First-principles data

Within PBEsol, a single Sb adatom at a close-packed step of Pt(100) is found to have an adatom energy at the step bottom relative to the terrace of 0.073 eV.
A surface Ta atom (bonded to 5 N, and to S of the adsorbate; 0.7 Å below the adsorbate-free surface's top heavy atom) beside intact adsorbed H2S on bare, distorted (100) surface of cubic TaN (coverage 0.65 × 10¹⁴ cm⁻²) was studied in r2SCAN ΔSCF on r2SCAN+rVV10 geometries (remark: its lab check passed, but had no case like this; the thin slab distorts; the surface is metastable, as it has a lower form; the slab is probably too thin, so it may be 0.4 eV off; at best metastable, as a reacted form is lower), where its Ta 4f7/2 BE shift from the substrate signal equals -0.14 eV, its Ta 4f7/2 CLS in the initial-state approximation, relative to the substrate peak equals -0.25 eV and its final-state contribution to the Ta 4f7/2 core-level shift relative to the substrate peak equals 0.11 eV.
grain-boundary Ta in fcc Cu (Σ9 asymmetric tilt, planes (111)/(1̄1̄5), axis [11̄0]) (substituted for the most compressed Cu atom, one solute atom per 1.00 nm² of grain boundary) was studied in r2SCAN (remark: this method missed its lab check), where its segregation energy from substitutional solution in bulk copper (negative when the solute is bound) equals 0.39 eV.
Within r2SCAN on r2SCAN+rVV10 geometries, a Cl atom (bonded to Al; one of 2 alike) of intact adsorbed AlCl3 on fluorinated m-HfO₂(1̄11) at a coverage of 18.3 F atoms nm⁻² (coverage 0.76 × 10¹⁴ cm⁻²) (remark: the surface is metastable, as it has a lower form; a bond of the surface opens) is found to have a Bader charge on Cl in the ground state of -0.78 e, a final-state partial charge on Cl from Bader analysis, including the charge of the core hole of 0.06 e and an adsorbate's uptake of Bader electrons in response to core ionisation (overstates the charge transfer) of 0.09.
Within rev-vdW-DF2, the band of the C-C stretch of CH3 bonded to C (mixed with the rock of CH3 bonded to C; the higher in wavenumber of 2 such; one mode per cell) at the reacting site after the step Ge-H* + Hf(NEtMe)4 → Ge-Hf(NEtMe)3* + HNEtMe on Ge(100)-(2×1):H with one H bonded to each Ge of every dimer (supercell cross-section 1.3 nm²) (remark: the product may have lower forms) is found to have a mean length of the bonds involved in the stretch of 1.531 Å.
EtSH adsorbed on GaN(10-10), with one OH on each top Ga and one H on each top N (not dissociated, surface concentration 1.01E14 cm-2) was studied in HSE06-D3//r2SCAN+rVV10 (remark: not checked against measurements), where its electronic adsorption energy ΔE_ads, exothermic negative equals -0.55 eV.
a shorted capacitor of tetragonal (P4mm) KNbO3 (001) between SrO-ended SrNbO3(001) electrodes (17 cation planes thick, ending in NbO2, cubic perovskite SrNbO3 strained to fit the film, started as one domain, polarity named as it started) was studied in HSE06 band edges on the r2SCAN+rVV10 line-up (remark: this method missed its lab check; the film split into two opposed domains, so its polarization and field are only means; sensitive to the k-mesh; carriers spilled into the film in r2SCAN+rVV10, so barriers and fields reflect a pinned band edge, not the interface; rough, as the potential in the film isn't linear), where its electron Schottky barrier height with polarization pointing away from the interface equals -0.26 eV, its electron barrier height for polarization directed toward the interface equals -0.16 eV, its hole barrier height for polarization directed away from the interface equals 3.15 eV and its hole Schottky barrier height with polarization pointing toward the interface equals 3.04 eV.
An O atom (neighbours In at 2.16 Å (which has 5 O), In at 2.16 Å (5 O), In at 2.26 Å (5 O), In at 2.27 Å (6 O); 2.71 Å from the defect) at an O vacancy (charge +2; the missing O was bonded to 3 In; nearest metals In at 2.1 Å, In at 2.3 Å, In at 2.4 Å, In at 3.0 Å and In at 3.2 Å) in amorphous In-Ga-Zn-O (In:Ga:Zn = 5:1:6) was studied in LAK ΔSCF on r2SCAN geometries (remark: not checked against measurements; a learned potential made the glass; without the cell's charged background, about 0.2 eV higher per unit of positive charge), where its ΔBE(O 1s) relative to the O mean in the defect-free film equals 0.31 eV.
Bi on Te's site in Mg3CdTe4 [P-43m] (an ordered alloy) was studied in DD-RSH-CAM (remark: spin-orbit coupling matters here, and is left out; a charge may not be stable; this method missed its lab check), where its (+2/+1) thermodynamic transition level above the valence band edge equals 0.66 eV, its (+2/+1) thermodynamic transition level below the conduction band edge equals 2.70 eV, its (+1/0) thermodynamic transition level above the valence band edge equals 0.84 eV and its (+1/0) thermodynamic transition level below the conduction band edge equals 2.51 eV.
Within HISS + one-dimensional multiphonon theory with HSE06 coupling, a Li_Ga-Vac_O pair in β-Ga₂O₃ [#12] (6 O around the Ga site (mean 2.00 Å) and 3 Ga around the O site (mean 1.87 Å), M = 1 μ_B for charge -1, 0 μ_B for charge -2, charge -1 in its metastable form) (remark: one charge is never the lowest (negative U); such values missed their lab check badly, and real capture can be far faster) is found to have a σn (direct multiphonon, 300 K, q = -1) of 1.4e-15 cm².
CH₂NCH on Al/Cu-terminated η2-CuAl(001) (axis setting b < c < a) was studied in rev-vdW-DF2 (remark: this method missed its lab check), where its E_f [CH₄(g)/NH₃(g)/H₂(g) reference] equals 2.19 eV.
Within PBEsol, (Sr, Mo) co-doped monoclinic HfO₂ (P21/c) with 6.25% Sr and 6.25% Mo on the cation sites (zero pressure, one Hf₂₈Sr₂Mo₂O₆₄ SQS) (remark: not checked against measurements) is found to have a ΔE relative to the polar Pca2_1 phase of -38.4 meV per formula unit.
Within HISS, self-trapped holes (a peroxide at charge +2) in amorphous Ga-Zn oxide (Ga:Zn = 1:1) (on atoms within a few Å of an O site at the top of the valence band, originally bonded to Ga at 1.99 Å, Zn at 2.00 Å, Zn at 2.04 Å, Ga at 2.05 Å) (remark: a learned potential made the glass; not checked against measurements, and a related check on crystals missed; one site in one model) is found to have a (+2/0) thermodynamic transition level below the conduction band edge of 2.57 eV and a (+2/0) thermodynamic transition level above the valence band edge of 1.19 eV.
the rupture of the Si–N bond of Si(NHSiH₃)(NH₂)₂-NHSiH₃ (a molecular model of silicon nitride) by the OH⁻ anion together with the N(CH₃)₄⁺ cation in water (3 additional explicit water molecules, 1 M preassociated etchant, associative pathway) was studied in ωB97M-V/C-PCM//B3LYP-D4 (remark: this method missed its lab check; ωB97M-V's Si-N barriers are far below those from measured etch rates), where its activation free energy at 25 °C (largest rise from the reactants or any earlier minimum) equals 66.8 kJ/mol and its log₁₀(k_TST/s⁻¹) per bond (25 °C, [preassociated etchant] = 1 M) equals 1.1.
an O vacancy with 2 H atoms added near the interface between Si₄O₅N₂ and Si(001) (in the amorphous Si₄O₅N₂, 4.7 Å away from interface 1) was studied in HISS (remark: one site in one model; shallow levels aren't counted; its depth differs with its charge), where its equilibrium charge state for any Fermi level position in the Si gap equals 0.00 e.
Within rev-vdW-DF2, the reaction Al(EtCp)Cl2* → Al(EtCp)Cl* + Cl* on Al-terminated NiAl(100) (remark: this method missed its lab check; an adsorbate's ring lies on the surface, and has nearly left its metal) is found to have an activation barrier relative to the adsorbed reactant of 0.33 eV.
gaseous Zr(NMe2)3(SMe) (name: tris(dimethylamido)(methanethiolato)zirconium) was studied in binary-encounter-Bethe (BEB) theory on Hartree-Fock orbitals with an ωB97M-V threshold (remark: not checked against measurements), where its total ionisation cross section σ_ion for 8 eV electrons equals 0.0402 Å², its total ionisation cross section σ_ion for 10 eV electrons equals 0.830 Å², its total ionisation cross section σ_ion for 12 eV electrons equals 2.50 Å², its total ionisation cross section σ_ion for 15 eV electrons equals 5.61 Å², its total ionisation cross section σ_ion for 20 eV electrons equals 12.7 Å² and its total ionisation cross section σ_ion for 30 eV electrons equals 23.3 Å².
Pd_Ti in rutile O₂Ti [#136] (charge +2, spin 1, about Cs symmetry, nucleus: O with 3 Ti at 1.91 to 2.04 Å, 2.76 Å from the atom with the most spin, mean of 4 alike) was studied in HSE06 (remark: a lower, rearranged state exists), where its ¹⁷O HFC principal value Aii (lowest in magnitude) equals 0.36 MHz, its ¹⁷O A-tensor eigenvalue of intermediate magnitude equals 0.40 MHz, its largest-magnitude principal value of the ¹⁷O hyperfine tensor equals -5.29 MHz and its core correction A1c to the ¹⁷O Fermi-contact hyperfine coupling equals 1.49 MHz.
An O atom (in C4CoO4; bonded to C; O-C 1.15 Å; one of 6 alike) of reacted Co2(CO)8 (split into 2 × C4CoO4 (on Co and Si)) on uncovered (111) face of CoSi₂ with a terminal silicon–cobalt–silicon trilayer (coverage 0.91 × 10¹⁴ cm⁻²) was studied in PBEsol ΔSCF on r2SCAN+rVV10 geometries (remark: not checked against measurements; other products may be lower), where its ΔEB(O 1s) + Φ(adsorbate-free surface), relative to the average over 6 O bonded to C in gaseous Co₂(CO)₈ equals -2.21 eV.
decomposition of SiH₃N(CH₃)₂* to N(CH₃)₂* + SiH₃* on C54-structured TiSi₂(111) with Si termination and a precoverage of 8.8 Br/nm² (cell cross-section 1.36 nm^2) was studied in harmonic transition-state theory on RPBE//rev-vdW-DF2 (remark: the surface itself rearranges; an adsorbed state may be short-lived; it may split as it lands; the layer has a lower arrangement that the search missed; the layer rearranges into a higher form than its reference, and a lower one may exist; the search may have missed a lower arrangement of the layer; may include a further rebuilding of the surface; the layer is metastable; only an estimate, as no saddle converged; may be too fast, as any rise to the separated fragments isn't counted; the reactant is unbound in this method, so this means little), where its log₁₀ of the forward rate constant kf (s⁻¹) at 200 °C equals -28.0, its log₁₀ of the forward rate constant kf (s⁻¹) at 300 °C equals -21.5 and its log₁₀ of the forward rate constant kf (s⁻¹) at 400 °C equals -16.8.
Within DD-PBE0 on HSE06 geometries, a Ta_Zr-Hᵢ pair in monoclinic O₂Zr (charge state +1, total spin 1/2, approximate point group C1) (remark: this charge is never the stable one) is found to have a N↑ − N↓ summed over all H atoms of 0.02 electrons, a N↑ − N↓ summed over all O atoms of 0.24 electrons, a N↑ − N↓ summed over all Ta atoms of 0.65 electrons and a N↑ − N↓ summed over all Zr atoms of 0.09 electrons.
Within ωB97X-D3(BJ), the product complex of the gas-phase ligand exchange Sb(N(CH3)2)3 + Al(CH3)3 → Sb(N(CH3)2)2(CH3) + Al(N(CH3)2)(CH3)2 (total electron spin 0) is found to have a Sb–N distance (bond broken in the reaction) of 2.65 Å, a MBO of the Sb–N bond that breaks in the reaction of 0.23, an Al–C distance (bond broken in the reaction) of 3.71 Å, a MBO of the Al–C bond that breaks in the reaction of 0.03, a d(Sb–C) for the bond formed by the reaction of 2.13 Å and a MBO(Sb–C) for the bond formed during the reaction of 1.10.
Ordered Ca-for-W substitution (1 per 16 W sites) in W [#229] (charge-neutral W₁₅Ca cell with Pm-3m symmetry, uniaxial tensile loading along [100], all other stress components relaxed to zero) was studied in r2SCAN, where its lateral strain in the [010] direction at 1% elongation equals -0.3 %, its lateral strain in the [010] direction at 2.5% elongation equals -0.7 %, its lateral strain in the [010] direction at 5% elongation equals -1.4 %, its lateral strain in the [010] direction at 7.5% elongation equals -2.0 %, its lateral strain in the [010] direction at 10% elongation equals -2.7 % and its lateral strain in the [010] direction at 12.5% elongation equals -3.5 %.
A surface C atom (bonded to 3 C, and to Cl of the adsorbate; 0.1 Å above the adsorbate-free surface's top heavy atom) beside intact adsorbed HfCl4 on bare diamond(100), with symmetric dimers (2×1) (coverage 0.99 per nm²) was studied in HSE06 ΔSCF on r2SCAN+rVV10 geometries (remark: its lab check passed, but had no case like this; a lower magnetic state wasn't used), where its C 1s core ionization energy (relative to the vacuum level of the surface with no adsorbate, calibrated using one experimental peak) equals 292.01 eV and its C 1s BE shift from the substrate signal equals 1.01 eV.